Calculated properties

formula & space group & method & remark & energy of mixing from TiAl2 and NbAl2 in the Cmmm structure [meV/atom] \\
\hline
TiNbAl4 & Pm & SCAN & doubtful: it includes the strain energy of another functional's geometry & -8.806 \\